Simulation summary

formula & case & functional & remark & result \\
\hline
a-InZnO (In:Zn = 1:5) & Zn atom (bonded to 4 O; 3.85 Å from the defect) (the lower in coupling of 2 such) at two interstitial H from a split H2 (charge 0; as one H on metal and a hydroxyl; the metals nearest to either H are Zn at 1.6 Å, Zn at 2.4 Å, Zn at 2.5 Å, In at 2.6 Å and In at 2.7 Å) & r²SCAN & such values missed their lab check; a learned potential made the glass; includes a lasting rearrangement of the glass & QCC C_Q for Zn-67 19.2 MHz; EFG tensor asymmetry 0.51 \\
amorphous Ga-Zn oxide (Ga:Zn = 1:5) & Zn atom (bonded to 4 O at 1.96 to 2.06 Å) (the 2nd highest in coupling of 3 such), defect-free, quenched sample 4 & r²SCAN & such values missed their lab check; a learned potential made the glass & QCC C_Q for Zn-67 19.9 MHz; EFG tensor asymmetry 0.29 \\
a-InZnO (In:Zn = 1:3) & Zn atom (bonded to 4 O; 3.44 Å from the defect) at an O vacancy (charge +2; the missing O was bonded to 1 In and 3 Zn; nearest metals Zn at 2.1 Å, Zn at 2.1 Å, In at 2.5 Å, Zn at 2.8 Å and In at 3.3 Å) & r²SCAN & such values missed their lab check; a learned potential made the glass & QCC C_Q for Zn-67 -21.2 MHz; EFG tensor asymmetry 0.86 \\
a-GaZnO (Ga:Zn = 1:1) & Zn atom (bonded to 4 O; 3.65 Å from the defect) at interstitial H (charge -1; as a hydroxyl; nearest metals Zn at 2.5 Å, Ga at 2.6 Å, Ga at 2.6 Å, Zn at 2.7 Å and Zn at 2.9 Å) & HSE06 on r2SCAN geometries & such values missed their lab check; a learned potential made the glass; metals trap two of the electrons; the sign means little, as η is near 1 & QCC C_Q for Zn-67 -28.6 MHz \\
amorphous In-Zn oxide (In:Zn = 2:1) & Zn atom (bonded to 4 O; 2.14 Å from the defect) at interstitial H (charge -1; as a hydroxyl; nearest metals Zn at 2.1 Å, Zn at 2.4 Å, In at 2.7 Å, In at 2.8 Å and In at 2.9 Å) & LAK on r2SCAN geometries & such values missed their lab check; a learned potential made the glass; it may ionize in a larger cell; metals trap two of the electrons, and in HSE06 such forms are almost never as stable as charge +1 & QCC C_Q for Zn-67 36.9 MHz \\
a-InZnO (In:Zn = 1:2) & Zn atom (bonded to 4 O; 2.90 Å from the defect) at interstitial H (charge -1; as a hydroxyl; nearest metals Zn at 2.2 Å, In at 2.5 Å, Zn at 2.5 Å, Zn at 2.6 Å and Zn at 2.7 Å) & r²SCAN & such values missed their lab check; a learned potential made the glass; it may ionize in a larger cell; metals trap two of the electrons, and in HSE06 such forms are almost never as stable as charge +1; includes a lasting rearrangement of the glass & QCC C_Q for Zn-67 -13.5 MHz; EFG tensor asymmetry 0.70 \\
amorphous phase of In-Ga-Zn-O with 1:3:6 cation stoichiometry & Zn atom (bonded to 4 O; to 5 O without the defect; 2.08 Å from the defect) at an O vacancy (charge 0; the missing O was bonded to 1 In, 1 Ga and 2 Zn; nearest metals In at 1.6 Å, Ga at 1.9 Å, Zn at 2.1 Å, Zn at 2.1 Å and Zn at 3.5 Å) & r²SCAN & such values missed their lab check; a learned potential made the glass & QCC C_Q for Zn-67 -17.8 MHz; EFG tensor asymmetry 0.87 \\
a-GaZnO (Ga:Zn = 1:2) & Zn atom (bonded to 4 O; to 5 O without the defect; 3.76 Å from the defect) at an O vacancy holding one H (charge -1; as H on metal; the missing O was bonded to 1 Ga and 3 Zn; nearest metals Zn at 1.3 Å, Ga at 1.7 Å, Zn at 2.0 Å, Zn at 2.1 Å and Zn at 3.2 Å) & LAK on r2SCAN geometries & such values missed their lab check; a learned potential made the glass; it may ionize in a larger cell; metals trap two of the electrons, and in HSE06 such forms are almost never as stable as charge +1 & QCC C_Q for Zn-67 -33.3 MHz \\
amorphous In-Ga-Zn oxide (In:Ga:Zn = 2:1:3) & Zn atom (bonded to 4 O; 3.31 Å from the defect) at an O vacancy holding one H (charge -1; as H on metal; the missing O was bonded to 1 Ga and 3 Zn; nearest metals Ga at 1.8 Å, Zn at 1.9 Å, Zn at 2.5 Å, Zn at 2.9 Å and Zn at 3.3 Å) & r²SCAN & such values missed their lab check; a learned potential made the glass; it may ionize in a larger cell; metals trap two of the electrons, and in HSE06 such forms are almost never as stable as charge +1; the sign means little, as η is near 1 & QCC C_Q for Zn-67 17.3 MHz; EFG tensor asymmetry 0.92 \\
amorphous phase of In-Ga-Zn-O with 2:1:2 cation stoichiometry & Zn atom (bonded to 4 O at 1.93 to 2.29 Å), non-defective cell, melt-quench realization 7 & HSE06 on r2SCAN geometries & such values missed their lab check; a learned potential made the glass & QCC C_Q for Zn-67 35.4 MHz \\
amorphous-phase InGaZnO$_{4}$ & Zn atom (bonded to 4 O; 3.65 Å from the defect) at an O vacancy with one H 2.1 Å away (charge -1; as H on metal; the missing O was bonded to 1 Ga and 2 Zn; the metals nearest to the vacant site are Zn at 1.4 Å, Ga at 1.6 Å, Zn at 2.8 Å, Zn at 3.4 Å and Zn at 3.6 Å) & r²SCAN & such values missed their lab check; a learned potential made the glass; metals trap two of the electrons, and in HSE06 such forms are almost never as stable as charge +1 & QCC C_Q for Zn-67 -34.2 MHz; EFG tensor asymmetry 0.81 \\
a-GaZnO (Ga:Zn = 2:1) & Zn atom (with a share of the trapped electrons; neighbours O at 1.98, 1.99 and 2.14 Å; nearest metal Ga at 2.44 Å; 3.31 Å from the defect) at interstitial H (charge -1; as a hydroxyl; nearest metals Ga at 2.4 Å, Zn at 2.7 Å, Ga at 2.7 Å, Ga at 3.0 Å and Zn at 3.1 Å) & LAK on r2SCAN geometries & such values missed their lab check; a learned potential made the glass; metals trap two of the electrons & QCC C_Q for Zn-67 20.3 MHz; EFG tensor asymmetry 0.34 \\
amorphous phase of In-Ga-Zn-O with 1:3:2 cation stoichiometry & Zn atom (bonded to 5 O; 3.44 Å from the defect) at an O vacancy holding one H (charge -1; as H on metal; the missing O was bonded to 2 Ga and 1 Zn; nearest metals Ga at 1.6 Å, Zn at 1.7 Å, Ga at 1.9 Å, Ga at 2.9 Å and Zn at 3.4 Å) & HSE06 on r2SCAN geometries & such values missed their lab check; a learned potential made the glass; it may ionize in a larger cell; metals trap two of the electrons, and in HSE06 such forms are almost never as stable as charge +1 & QCC C_Q for Zn-67 -18.7 MHz \\
amorphous phase of In-Ga-Zn-O with 4:1:1 cation stoichiometry & Zn atom (bonded to 4 O; 3.20 Å from the defect) at interstitial H (charge +1; as a hydroxyl; nearest metals Ga at 2.3 Å, Ga at 2.6 Å, In at 2.7 Å, Zn at 3.2 Å and In at 3.2 Å) & LAK on r2SCAN geometries & such values missed their lab check; a learned potential made the glass; the sign means little, as η is near 1 & QCC C_Q for Zn-67 -17.3 MHz \\
a-GaZnO (Ga:Zn = 5:1) & Zn atom (bonded to 4 O; 3.64 Å from the defect) at interstitial H (charge -1; as a hydroxyl; nearest metals Ga at 2.3 Å, Ga at 2.3 Å, Zn at 3.0 Å, Ga at 3.0 Å and Ga at 3.1 Å) & r²SCAN & such values missed their lab check; a learned potential made the glass; the structure isn't a minimum in HSE06; metals trap two of the electrons & QCC C_Q for Zn-67 23.1 MHz; EFG tensor asymmetry 0.54 \\
amorphous phase of In-Ga-Zn-O with 2:3:1 cation stoichiometry & Zn atom (bonded to 4 O at 1.88 to 2.19 Å), non-defective cell, melt-quench realization 4 & HSE06 on r2SCAN geometries & such values missed their lab check; a learned potential made the glass & QCC C_Q for Zn-67 34.3 MHz \\
amorphous phase of In-Ga-Zn-O with 3:1:1 cation stoichiometry & Zn atom (bonded to 4 O; 3.67 Å from the defect) at an O vacancy with one H 3.6 Å away (charge -1; as H on metal; the missing O was bonded to 2 In and 1 Zn; the metals nearest to the vacant site are In at 1.6 Å, In at 2.1 Å, In at 2.2 Å, Zn at 2.6 Å and Zn at 3.1 Å) & HSE06 on r2SCAN geometries & such values missed their lab check; a learned potential made the glass; it may ionize in a larger cell; metals trap two of the electrons, and in HSE06 such forms are almost never as stable as charge +1 & QCC C_Q for Zn-67 20.0 MHz \\
amorphous phase of In-Ga-Zn-O with 1:1:4 cation stoichiometry & Zn atom (neighbours O at 1.96, 1.98 and 1.99 Å; H at 1.64 Å; nearest metal Zn at 2.97 Å; 1.64 Å from the defect) at interstitial H (charge -1; as H on metal; nearest metals Zn at 1.6 Å, Zn at 1.7 Å, Ga at 3.0 Å, Ga at 3.1 Å and Zn at 3.6 Å) & LAK on r2SCAN geometries & such values missed their lab check; a learned potential made the glass; usually not the lowest form at this charge & QCC C_Q for Zn-67 -5.9 MHz; EFG tensor asymmetry 0.71 \\
amorphous In-Ga-Zn oxide (In:Ga:Zn = 1:2:1) & Zn atom (bonded to 5 O at 2.02 to 2.20 Å), defect-free, quenched sample 6 & HSE06 on r2SCAN geometries & such values missed their lab check; a learned potential made the glass; the sign means little, as η is near 1 & QCC C_Q for Zn-67 8.5 MHz \\
a-InZnO (In:Zn = 5:1) & Zn atom (bonded to 3 O and 1 H; to 4 O without the defect; 1.85 Å from the defect) at an O vacancy holding one H (charge +1; as H on metal; the missing O was bonded to 1 In and 2 Zn; nearest metals Zn at 1.8 Å, Zn at 1.9 Å, In at 2.0 Å, In at 3.2 Å and In at 3.7 Å) & LAK on r2SCAN geometries & such values missed their lab check; a learned potential made the glass & QCC C_Q for Zn-67 31.9 MHz \\
amorphous phase of In-Ga-Zn-O with 5:1:6 cation stoichiometry & Zn atom (bonded to 4 O at 1.88 to 2.03 Å), non-defective cell, melt-quench realization 7 & r²SCAN & such values missed their lab check; a learned potential made the glass; the sign means little, as η is near 1 & QCC C_Q for Zn-67 13.9 MHz; EFG tensor asymmetry 0.98 \\
amorphous phase of In-Ga-Zn-O with 5:1:3 cation stoichiometry & Zn atom (bonded to 4 O; 3.88 Å from the defect) at interstitial H (charge -1; as a hydroxyl; nearest metals Zn at 2.3 Å, In at 2.6 Å, Ga at 2.8 Å, In at 2.9 Å and Zn at 3.0 Å) & LAK on r2SCAN geometries & such values missed their lab check; a learned potential made the glass; it may ionize in a larger cell; metals trap two of the electrons, and in HSE06 such forms are almost never as stable as charge +1; the sign means little, as η is near 1 & QCC C_Q for Zn-67 -21.5 MHz \\
amorphous phase of In-Ga-Zn-O with 2:1:1 cation stoichiometry & Zn atom (bonded to 4 O; 2.37 Å from the defect) at interstitial H (charge -1; as a hydroxyl; nearest metals Zn at 2.4 Å, Zn at 2.4 Å, Ga at 2.8 Å, In at 2.9 Å and Ga at 3.0 Å) & LAK on r2SCAN geometries & such values missed their lab check; a learned potential made the glass; it may ionize in a larger cell; metals trap two of the electrons, and in HSE06 such forms are almost never as stable as charge +1 & QCC C_Q for Zn-67 18.9 MHz \\
a-InZnO (In:Zn = 1:1) & Zn atom (bonded to 4 O at 1.87 to 2.11 Å), non-defective cell, melt-quench realization 5 & r²SCAN & such values missed their lab check; a learned potential made the glass & QCC C_Q for Zn-67 31.1 MHz; EFG tensor asymmetry 0.48 \\